First-principles data

compound & space group & case & functional & result \\
\hline
Ac2NiCu & Fm-3m & (211) surface, no spin & r2SCAN & E_surf 0.7 J/m² \\
CsCl-type LuPd & - & (211) surface plane & PBE & WF 3.3 eV \\
HfO2: monoclinic HfO2 with 1 F and 2 H added, and 1 O removed, in charge state +1, structure 465821 & - & - & PBEsol & E − E_start -1.19 eV \\
Ge: germanium with 1 B, 1 Sn and 2 H added, and 3 Ge removed, in charge state −1, structure 2c7db8 & - & - & PBEsol & E − E_start 0.60 eV \\
YSn2 & Cmcm, no. 63 & (111) surface plane & PBE & WF 3.9 eV \\
Ba3SbO & Pm-3m, no. 221 & (100) surface plane & r2SCAN+rVV10 & E_surf 0.5 J/m² \\
Pt2HgIn & I4/mmm, no. 139 & (101) surface plane & PBE & E_surf 0.5 J/m² \\
Zr in siliceous CHA zeolite containing 1 Ge & - & - & PBE-D4 & H2O binding energy (BE) 81.8 kJ/mol; CH3CN binding energy (BE) 107 kJ/mol; density 1.71 g cm⁻³; pore limiting diameter 3.6 Å \\